Calculated properties

Within RPBE, Ni at the fcc Rh Σ5 (310)[001] symmetric tilt GB (one segregated atom for every 0.91 nm² of boundary) (remark: the same calculation in r2SCAN missed its lab check) is found to have a minimum segregation energy over all sites, relative to a substitutional site in bulk Rh (negative if bound) of -0.17 eV.